Formula, Space group, Case, Method, Remark, Result, observed
Sc2Ta2GaAs, F222, -0.8% biaxial strain in the (010) plane, DFT-PBE, -, cell length a 5.239 Å; b-axis length 8.965 Å; cell length c 9.239 Å; mass per unit volume 9.129 g cm⁻³; average nearest-neighbor distance 2.717 Å; smallest first-neighbour distance of arsenic 2.620 Å, -
Ti6SeS5, P-6m2, -1.5% biaxial strain in the (0001) plane, DFT-PBEsol, -, cell length a 3.183 Å; cell length c 19.61 Å; mass per unit volume 5.081 g cm⁻³; average nearest-neighbor distance 2.448 Å; smallest first-neighbour distance of titanium 2.431 Å; longest center-to-vertex distance in the Ti coordination polyhedron 2.551 Å, -
Hf4ZnSi, I422, -1% uniaxial strain along [110], DFT-PBE, -, cell length a 6.592 Å; cell length c 5.276 Å; mass per unit volume 11.70 g cm⁻³; average nearest-neighbor distance 2.759 Å; smallest first-neighbour distance of zinc 2.638 Å; longest center-to-vertex distance in the Zn coordination polyhedron 2.828 Å, -
Al3PAs2, Imm2, -, DFT-PBE, -, cell length a 4.001 Å; b-axis length 11.99 Å; cell length c 5.651 Å; mass per unit volume 3.206 g cm⁻³; average nearest-neighbor distance 2.419 Å; smallest first-neighbour distance of arsenic 2.470 Å, -
Sr2HfNbO6, P4/mmm, +2.25% uniaxial strain along [110], DFT (LDA), -, cell length a 5.747 Å; cell length c 4.010 Å; mass per unit volume 6.806 g cm⁻³; average nearest-neighbor distance 2.170 Å; smallest first-neighbour distance of strontium 2.835 Å; longest center-to-vertex distance in the Sr coordination polyhedron 2.874 Å, -
B3PAs2, Imm2, -, DFT (r2SCAN), -, cell length a 3.323 Å; b-axis length 9.968 Å; cell length c 4.701 Å; mass per unit volume 4.547 g cm⁻³; average nearest-neighbor distance 1.996 Å; smallest first-neighbour distance of arsenic 2.058 Å, -
Mo3AlC2, P63/mmc, -, DFT (r2SCAN), -, cell length a 3.049 Å; cell length c 18.51 Å; mass per unit volume 7.552 g cm⁻³; average nearest-neighbor distance 2.227 Å; smallest first-neighbour distance of molybdenum 2.089 Å; longest center-to-vertex distance in the Mo coordination polyhedron 2.191 Å, -
NbSiC2, P3m1, +2% biaxial strain in the (0001) plane, DFT-PBE, -, cell length a 3.276 Å; cell length c 16.39 Å; mass per unit volume 4.742 g cm⁻³; average nearest-neighbor distance 1.980 Å; smallest first-neighbour distance of carbon 1.907 Å; longest center-to-vertex distance in the C coordination polyhedron 2.151 Å, -
GaAlNP, P3m1, -3% biaxial strain in the (0001) plane, DFT (LDA), -, cell length a 3.351 Å; cell length c 11.55 Å; mass per unit volume 4.188 g cm⁻³; average nearest-neighbor distance 2.035 Å; smallest first-neighbour distance of gallium 1.956 Å; longest center-to-vertex distance in the Ga coordination polyhedron 2.294 Å, -
ScNbH2, Pmmm, +1.2% biaxial strain in the (100) plane, DFT-PBE, -, cell length a 3.049 Å; b-axis length 3.126 Å; cell length c 4.975 Å; mass per unit volume 4.898 g cm⁻³; average nearest-neighbor distance 1.959 Å; smallest first-neighbour distance of scandium 2.029 Å, -
AgCuCd, Imma, +1.5% uniaxial strain along [001], DFT-PBEsol, -, cell length a 4.936 Å; b-axis length 5.480 Å; cell length c 7.300 Å; mass per unit volume 9.545 g cm⁻³; average nearest-neighbor distance 2.673 Å; smallest first-neighbour distance of silver 2.594 Å, -
HgZnSSe, R3m, at 1 GPa, DFT-PBE, -, cell length a 4.076 Å; cell length c 20.54 Å; mass per unit volume 6.353 g cm⁻³; average nearest-neighbor distance 2.470 Å; smallest first-neighbour distance of zinc 2.442 Å; longest center-to-vertex distance in the Zn coordination polyhedron 2.454 Å, -
ordered SnSTe0.75Se0.25, -, two-dimensional structure, DFT (LDA), -, cell length a 7.500 Å; average nearest-neighbor distance 2.667 Å; thickness excluding van der Waals radii 3.327 Å, -
c-ZrO2, -, at 3 GPa, DFT-PBE, -, cell length a 5.101 Å; mass per unit volume 6.168 g cm⁻³; average nearest-neighbor distance 2.209 Å, "ZrO2 (cubic, Fm-3m) at ambient pressure: density = 6.09 g/cm³ (approximate); ZrO2 (fluorite, Fm-3m) at ambient pressure: a = 5.09 Å (298 K)"
ZrGeSi2O8, C2/m, +2.4% biaxial strain in the (001) plane, DFT (r2SCAN), -, cell length a 8.982 Å; b-axis length 5.946 Å; cell length c 4.323 Å; mass per unit volume 5.010 g cm⁻³; average nearest-neighbor distance 1.837 Å; smallest first-neighbour distance of germanium 1.892 Å, -
PdTi2GeSi2, P4mm, at 4 GPa, DFT-PBEsol, -, cell length a 3.328 Å; cell length c 15.70 Å; mass per unit volume 6.323 g cm⁻³; average nearest-neighbor distance 2.582 Å; average of the 10 shortest interatomic distances from the Ti site 2.679 Å, -
PtSn3P2, P1, -, DFT-PBEsol, -, cell length a 5.395 Å; b-axis length 6.043 Å; cell length c 8.847 Å; mass per unit volume 7.517 g cm⁻³; average nearest-neighbor distance 2.498 Å; smallest first-neighbour distance of tin 2.531 Å, -
W2TiVO8, Pmmm, -1.5% biaxial strain in the (001) plane, DFT-PBE, doubtful, cell length a 2.783 Å; b-axis length 6.595 Å; cell length c 6.934 Å; mass per unit volume 7.758 g cm⁻³; average nearest-neighbor distance 1.958 Å; smallest first-neighbour distance of titanium 1.945 Å, -
Ni4BiB3O10, Cm, -, PBE+U, -, cell length a 7.663 Å; b-axis length 15.66 Å; cell length c 3.230 Å; lattice parameter β (conventional cell) 101.1 °, -
MnMoN2, P-6m2, at 3 GPa, DFT-PBEsol, -, cell length a 2.808 Å; cell length c 10.48 Å; mass per unit volume 8.308 g cm⁻³; average nearest-neighbor distance 2.062 Å, -
Co3Pd, R-3m, -1% biaxial strain in the (0001) plane, DFT-PBEsol, -, cell length a 2.531 Å; cell length c 24.79 Å; mass per unit volume 10.26 g cm⁻³; average nearest-neighbor distance 2.454 Å; smallest first-neighbour distance of palladium 2.531 Å; longest center-to-vertex distance in the Pd coordination polyhedron 2.634 Å, -
ordered Sn0.5Ge1.5SiN4, Pm, +1.2% biaxial strain in the (001) plane, DFT (r2SCAN), -, cell length a 8.032 Å; b-axis length 3.114 Å; cell length c 8.041 Å; mass per unit volume 4.801 g cm⁻³; average nearest-neighbor distance 1.799 Å; smallest first-neighbour distance of tin 1.945 Å, -
CuGaSTe, Aem2, -, DFT-PBEsol, -, cell length a 7.996 Å; b-axis length 7.967 Å; cell length c 11.33 Å; mass per unit volume 5.390 g cm⁻³; average nearest-neighbor distance 2.378 Å, -
ZrGeSi4N8, Pm, -3.6% biaxial strain in the (001) plane, DFT-PBE, -, cell length a 7.637 Å; b-axis length 2.921 Å; cell length c 8.022 Å; mass per unit volume 4.018 g cm⁻³; average nearest-neighbor distance 1.754 Å; smallest first-neighbour distance of nitrogen 1.701 Å, -